Calculations on the gas-phase reaction Ge(SiH3)4 → Ge(SiH3)3 + SiH3 with PBE0-D3(BJ) yield a Ge-L bond length in the reactant (L = leaving ligand, bound through Si) of 2.371 Å, an overall Wiberg-Mayer bond order between the leaving ligand and the rest of the complex of 0.98, a relaxed force constant (1/compliance constant) of the scissile bond of 154 N/m, a q$_{Bader}$(LG), reactant (LG = leaving group) of 0.16 e and a D$_e$ to unrelaxed fragments of 298 kJ mol⁻¹. With PBE0-D3(BJ), we obtain for the gas-phase reaction Ge(SiH3)Cl3 → GeCl3 + SiH3 a Ge-L bond length in the reactant (L = leaving ligand, bound through Si) of 2.377 Å, an overall Wiberg-Mayer bond order between the leaving ligand and the rest of the complex of 0.89, a relaxed force constant (1/compliance constant) of the scissile bond of 160 N/m, a q$_{Bader}$(LG), reactant (LG = leaving group) of 0.51 e and a D$_e$ to unrelaxed fragments of 295 kJ mol⁻¹.